Mg$_3$Sc$_2$Y$_3$ [Immm, No. 71] by r²SCAN => magnetic polarization J 0.016 T, spin polarization P at the Fermi energy -11 %
Ba5Si2Te [I4/mcm] by r²SCAN => magnetic polarization J 0.048 T, spin polarization P at the Fermi energy 0.0 %
VNb$_2$CeO$_8$ [Cmmm, No. 65] by r2SCAN+U => magnetic polarization J 0.23 T, spin polarization P at the Fermi energy 100 %
OsCdMg$_2$O$_6$ [R3, No. 146] by r²SCAN => magnetic polarization J 0.21 T, spin polarization P at the Fermi energy 100 %
CuFe$_4$Nb [F$\bar{4}$3m, No. 216] by r²SCAN => magnetic polarization J 1.17 T, spin polarization P at the Fermi energy -61 %
RhCo$_2$Fe$_3$ [P4/mmm, No. 123] by r²SCAN => magnetic polarization J 2.25 T, spin polarization P at the Fermi energy -50 %
In$_2$PtBa$_6$O [Fm$\bar{3}$m, No. 225] by r²SCAN => magnetic polarization J 0.054 T, spin polarization P at the Fermi energy -64 %
MgV$_8$P$_{12}$O$_{48}$ [P1, No. 1] by r2SCAN+U => magnetic polarization J 0.084 T